Within r2SCAN+rVV10, PbRb2I2Br2 in I4/mmm, tetragonal is found to have an average volume per atom of 44.4 Å3/atom.